Simulation summary

Compound	Symmetry	Case	Theory	Remark	Result
BaSrMg2Co2Ga4	P4/mmm, tetragonal	-	HISS	-	theoretical E_gap 0.00 eV
Sr2Ag2NiO2Se2	I4/mmm, tetragonal	V_Ag⁰, supercell size: 36 atoms	DFT-r2SCAN	doubtful	total magnetization of the cell 7.013 μB; maximum atom-resolved spin moment 1.491 μB
Sr2In3Bi2	C2/m, monoclinic	(100) face, 11.2 Å thick film	HSE12+SOC	-	work function 3.60 eV
La8P4S3	C2/m, monoclinic	V_S⁰ (site 1 of 2), 30-atom supercell, referenced to the pure elements	PET-MAD-S 1.6 (machine-learned potential)	-	formation enthalpy 5.41 eV
Co8Al3Si5	P1, triclinic	-	DFT-HSE06	doubtful: it includes the strain energy of another functional's geometry	formation energy from the elements -0.48 eV/atom
SrRu2GeAs	I4mm, tetragonal	V_Sr⁰, supercell size: 25 atoms	DFT-HSE06	-	average DOS within approximately ±0.4 eV of the Fermi level 0.404 states/eV per atom
Ge2Si	P2_1, monoclinic	V_Ge⁰ (site 4 of 4), in the silicon-rich limit, using a cell of 24 atoms	PET-OMat-S (machine-learned potential)	-	formation enthalpy 2.23 eV
Hf3Zr4CN6	P1, triclinic	V_N⁰ (site 2 of 6), 28-atom supercell, referenced to the pure elements	DFT-PBEsol	-	formation enthalpy 3.27 eV
MgYAu2	P63/mmc	(10-10) surface, 8.0 Å film	DFT-r2SCAN	-	surface energy γ 1.43 J m-2
KHS (potassium hydrosulfide)	R3m, rhombohedral	(11-20) face, 9.8 Å thick film	DFT-r2SCAN	-	VBM depth below vacuum 5.07 eV
Mg2MnIr5B2	P4/mbm, tetragonal	Cu_Ir (4-fold site), 1 in every 20 substituted	DFT-HSE06	not the ground state	average DOS within approximately ±0.4 eV of the Fermi level 0.230 states/eV per atom; DOS spin polarization near EF 4.63 %; maximum atom-resolved spin moment 4.050 μB
NbCrS5	P2_1/m, monoclinic	sheet, 1 ML	HISS	doubtful: the differences between the cells may be largely numerical noise or rounding	work function 5.66 eV
ScTi2Ga4	I4/mmm, tetragonal	(101) face, 8.3 Å thick film	r2SCAN+SOC	-	work function 4.54 eV
PdCoIn4	P4/mmm, tetragonal	-	DFT-PBEsol	-	bulk modulus B0 96 GPa
Fe7Co	Pmmm, orthorhombic	V_Co⁰, in the cobalt-rich limit, using a cell of 32 atoms	DFT-r2SCAN	-	formation enthalpy 2.52 eV
KScSeTe	R3m	neutral K vacancy, 28-atom cell	DFT-r2SCAN	-	average outward movement of the atoms coordinating the defect site -0.004 Å; greatest distance moved by any host atom 0.109 Å
Co3Al2Si	P4/mmm	-	DFT-r2SCAN	-	magnetic moment per atom 0.23 Bohr magnetons per atom
SrNi3Al2	P6/mmm, hexagonal	In_Al, 1 in every 12 substituted	DFT-PBEsol	-	ΔE_sub 0.84 eV
Na2PbMnCl6	R3, rhombohedral	V_Na⁰ (site 1 of 2), supercell size: 30 atoms	DFT-r2SCAN	-	theoretical largest gap near EF 1.622 eV; theoretical ε(lowest unoccupied) − ε(highest occupied) 0.235 eV
Zr2Ta4C5Si	Pm, monoclinic	-	optB88-vdW	-	average DOS within approximately ±0.4 eV of the Fermi level 0.313 states/eV per atom
ilmenite-type lithium niobate	R-3, rhombohedral	vanadium-on-Nb substitution, 1 in every 8 substituted	DFT-r2SCAN	-	ΔE_sub 1.31 eV
Fe3Ni	P2/m, monoclinic	Co_Fe (8-fold site), 16.7% Co-doped	DFT-HSE06	-	average DOS within approximately ±0.4 eV of the Fermi level 0.271 states/eV per atom; DOS spin polarization near EF -12.77 %; total magnetization of the cell 18.36 μB; maximum atom-resolved spin moment 3.151 μB
VNi5In	P4/mmm, tetragonal	Mn_Ni (10-fold site), 1 in every 20 substituted	DFT-PBEsol	-	ΔE_sub 0.83 eV
AuSb	Fm-3m	(110) surface, 4.0 Å film	DFT-r2SCAN	-	average DOS within approximately ±0.2 eV of the Fermi level 0.766 states/eV per atom